Calculated properties

[rev-vdW-DF2] Co(CO)2 on Al/Co-terminated CoAl(110) with 13.2 preadsorbed Al atoms/nm², 0.91 nm² cell: shortest bond from adsorbate Co to surface Al = 2.45 Å, Co-C bond length within the adsorbate = 1.75 Å, C-O bond length within the adsorbate = 1.17 Å
[rev-vdW-DF2] an adatom of Cs on free-standing monolayer h-BN (remark: the electrons may not be bound; not checked against measurements): binding energy of the free neutral atom to the sheet (positive if bound) = 0.26 eV
[r2SCAN+rVV10//rev-vdW-DF2] the reaction Ru(Me-amd)(CO)* → Ru(Me-amd)* + CO* on Al/Ru-terminated RuAl(110), Me-amd: N,N'-dimethylacetamidinate (remark: the same calculation in rev-vdW-DF2 missed its lab check; the slab's lower magnetic state isn't used): activation barrier from the adsorbed reactant = 0.56 eV
[transition-state theory on RPBE] one Ru atom adsorbed on two Rh monolayers grown pseudomorphically on Cu(111) (remark: not checked against measurements; the adatom is metastable, as it's lower once it enters or rearranges the surface; the adatom is partly embedded, or the surface buckles under it; probably depends on the cell's size; functionals disagree on its spin; the added element's arrangement is assumed; the prefactor is assumed, and may be tenfold off): rate per path of hopping in the second easiest direction (25 °C) = 7.9e+10 s⁻¹, rate per path of hopping in the second easiest direction (100 °C) = 2.4e+11 s⁻¹
[r2SCAN+rVV10] amorphous ZrF4 (a-ZrF4), reaction ZrH3* + F* + SiH4(g) → ZrH4* + SiH3F(g) at a top Zr atom (originally bonded to 6 F), 1.39 nm² cell (remark: not checked against measurements; one site of one small amorphous model): reaction energy of the ligand's uptake = 0.96 eV
[harmonic transition-state theory on optB88-vdW//rev-vdW-DF2] the reaction Rh(CH2CHCH2)2(CH2CHCH)* → Rh(CH2CHCH2)2* + CH2CHCH* on Rh(100) (remark: the same calculation in rev-vdW-DF2 missed its lab check on barriers; the path may not begin at the reactant's pose): log10 of the backward rate constant in s⁻¹ (300 °C, per site at unit coverages) = 8.9
[r2SCAN ΔSCF on r2SCAN+rVV10 geometries] clean Co(0001) surface, Ru atom (bonded to 7 C, and to Co of the surface) of intact adsorbed tricarbonyl(1,3-cyclohexadiene)ruthenium, coverage 1.19 per nm² (remark: its lab check passed, but had no case like this; its calibration, in a metal, may not carry over; less sure for a transition metal in a compound): core-level Ru 3d5/2 binding energy (from the Fermi level, calibrated to one measured line) = 280.49 eV
[rev-vdW-DF2] the reaction Al(N(CH3)2)F* → AlF* + N(CH3)2* on Al-terminated Ni2Al3(10-11) (remark: this method missed its lab check): activation barrier from the adsorbed reactant = 0.79 eV